First-principles data

crystal, case, method, remark, "log10 of the equilibrium site occupancy (fraction of sites) by the intact molecule at 400 °C, neglecting reactions"
"dehydrated amorphous SiO2 with 1.4 free OH groups per nm² and strained, exposed Si atoms", "MoO2Cl2 adsorbed on a full inhibitor layer of aniline (bound by aniline → C6H6N* + H*; 1.4 per nm²), less one molecule per cell,, 1.45 nm² cell, gas at 10 Pa", transition-state theory on optB88-vdW//r2SCAN+rVV10, not checked against measurements; one patch of a glass that a learned potential made; the slab has a lower form; with estimated vibrations, -7.4